First-principles data

When C<sub>9</sub>H<sub>9</sub>NO<sub>2</sub> (P-1) (-1.2% biaxial strain in the (001) plane) is calculated with r²SCAN+D3(BJ), the computed direct gap E<sub>g</sub>,dir is 3.191 eV.
When Cu<sub>2</sub>SrBaO<sub>8</sub> (P1) is calculated with GW (G₀W₀@r²SCAN), the computed direct gap E<sub>g</sub>,dir is 2.115 eV.
We ran GW (G₀W₀@r²SCAN) on Sn2ZrPbO6 (P4mm) and found that its computed direct gap E<sub>g</sub>,dir is 3.374 eV.
We ran HSE12 on CdSr<sub>2</sub>O<sub>3</sub> (I4/mmm) and found that its computed direct gap E<sub>g</sub>,dir is 3.579 eV.
When KHBr<sub>2</sub> (I4/mcm) (+4.5% shear strain between [001] and [100]) is calculated with GW (G₀W₀@r²SCAN), the computed direct gap E<sub>g</sub>,dir is 6.962 eV.
We ran GW (G₀W₀@r²SCAN) on Zn<sub>3</sub>SSe<sub>2</sub> (P3m1) and found that its computed direct gap E<sub>g</sub>,dir is 2.655 eV.
We ran TASK on Rb<sub>6</sub>O<sub>2</sub>ClBr (Cmmm) and found that its computed direct gap E<sub>g</sub>,dir is 3.148 eV.
We ran GW (G₀W₀@PBEsol) on 2H-copper aluminum dioxide and found that its computed direct gap E<sub>g</sub>,dir is 3.157 eV.
Experiment gives unstrained AgInSe2 (I-42d) a band gap of 1.2 eV. We ran DD-r²SCANH on AgInSe<sub>2</sub> (AISe) (P4<sub>2</sub>/m) (+0.5% uniaxial strain along [100]) and found that its computed direct gap E<sub>g</sub>,dir is 4.343 eV.
When Sn<sub>2</sub>GeSi<sub>5</sub> (Amm2) is calculated with sX-LDA, the computed direct gap E<sub>g</sub>,dir is 0.426 eV.
When AgLuS<sub>2</sub> (I4<sub>1</sub>md) is calculated with DFT (r2SCAN), the computed direct gap E<sub>g</sub>,dir is 2.600 eV.
When Ca3Sn2GeF18 (R32) (on the lattice of Sr3Sn2GeF18) is calculated with r²SCAN+rVV10, the computed direct gap E<sub>g</sub>,dir is 5.922 eV.
When CdAs<sub>2</sub> (cadmium diarsenide) (I4<sub>1</sub>22) (-1.6% biaxial strain in the (100) plane) is calculated with DFT-LDA (remark: doubtful: the gap is so narrow that the bands may be crossed or inverted), the computed direct gap E<sub>g</sub>,dir is 0.756 eV.
When Ba2BiSbO6 (R-3) (-0.5% biaxial strain in the (0001) plane) is calculated with PBEsol+D3, the computed direct gap E<sub>g</sub>,dir is 2.816 eV.
When AlGaInSb<sub>3</sub> (Cm) (-3% uniaxial strain along [001]) is calculated with TPSSh (remark: doubtful: the k-mesh, or the interpolation on it, may be too coarse), the computed direct gap E<sub>g</sub>,dir is 0.877 eV.
We ran HSE06+D3(BJ) on monoclinic Sc2SSeTe (Pm) and found that its computed direct gap E<sub>g</sub>,dir is 1.085 eV and its harmonic average of the effective mass of holes over crystal directions is 0.397 m_0.
When AgCuSiSSe<sub>2</sub> (P2<sub>1</sub>) is calculated with hybrid DFT (HSE06), the computed direct gap E<sub>g</sub>,dir is 2.229 eV and the median optical transition energy is 6.095 eV.
We ran PBE0@PBE on BiBr<sub>3</sub> (bismuth(III) bromide) (P2<sub>1</sub>/c) (+0.5% uniaxial strain along [010]) and found that its computed direct gap E<sub>g</sub>,dir is 4.119 eV.
When C10H10I4N2Pt (C2/m) is calculated with HISS, the computed direct gap E<sub>g</sub>,dir is 1.728 eV.
When B<sub>4</sub>BiAsSb<sub>2</sub> (Amm2) (+1.6% biaxial strain in the (001) plane) is calculated with evGW0@r²SCAN, the computed direct gap E<sub>g</sub>,dir is 0.847 eV and the median optical transition energy is 5.149 eV.
We ran hybrid DFT (HSE06) on SnPb<sub>5</sub>Se<sub>6</sub> (P-3m1) (+2% uniaxial strain along [0001]) and found that its computed direct gap E<sub>g</sub>,dir is 0.601 eV, its energy relative to the unstrained structure is 1.314 meV atom⁻¹ and its applied uniaxial stress (σ > 0 for tension) is 1.071 GPa.
We ran hybrid DFT (HSE06) on Zn5SeTe4 (Cm) (+3% uniaxial strain along [001], other dimensions held) and found that its computed direct gap E<sub>g</sub>,dir is 1.900 eV.
When CuGaBaS<sub>3</sub> (Cmcm) is calculated with hybrid DFT (HSE06), the computed direct gap E<sub>g</sub>,dir is 0.762 eV.
When TaLiS<sub>3</sub> (Pnma) (+1% biaxial strain in the (010) plane) is calculated with evGW0@r²SCAN, the computed direct gap E<sub>g</sub>,dir is 1.667 eV.
We ran OFR2 on C<sub>10</sub>H<sub>14</sub>MgN<sub>4</sub>O<sub>8</sub> (P-1) (at 2 GPa) and found that its computed direct gap E<sub>g</sub>,dir is 3.165 eV.
When SnTiO<sub>4</sub> (I-4m2) is calculated with GW (G₀W₀@r²SCAN), the computed direct gap E<sub>g</sub>,dir is 4.547 eV.
We ran hybrid DFT (HSE06) on CaWS4 (P2/c) and found that its computed direct gap E<sub>g</sub>,dir is 1.415 eV.
When CdPtF6 (P-31c) is calculated with HISS, the computed direct gap E<sub>g</sub>,dir is 5.603 eV.
We ran CAM-B3LYP on Al<sub>3</sub>InSb<sub>3</sub>As (P3m1) and found that its computed direct gap E<sub>g</sub>,dir is 2.870 eV.
When UBa<sub>2</sub>Na<sub>2</sub>O<sub>2</sub>S<sub>4</sub> (P-1) (+2.4% uniaxial strain along [001]) is calculated with hybrid DFT (HSE06), the computed direct gap E<sub>g</sub>,dir is 2.753 eV and the harmonic average of the effective mass of holes over crystal directions is 1.635 m_0.
When ReSTe (F-43m) (-3% uniaxial strain along [110]) is calculated with hybrid DFT (HSE06), the computed direct gap E<sub>g</sub>,dir is 0.849 eV.
We ran DFT (PBEsol) on La<sub>2</sub>Cs<sub>2</sub>OSe<sub>3</sub> (P3m1) and found that its computed direct gap E<sub>g</sub>,dir is 1.798 eV.